Calculated properties

Task: estimate the WC result for a (11-20)-oriented surface of BeCdZnTe3 in P3m1 (4.3 Å thick layer).
Answer: calculated band gap 2.42 eV

Q: What does HISS give for a (110)-oriented surface of CaSc2Pt3 in P4/mmm (9.2 Å thick layer)?
A: The calculated band gap is 0.00 eV.

Task: estimate the PBEsol+DMFT result for ZrSc3Co8Al4 in Pm-3m.
Answer: calculated band gap 0.00 eV

Q: What does HSE give for the (110) surface of RuPtNi2 in P4/mmm (9.3 Å film)?
A: The calculated band gap is 0.00 eV.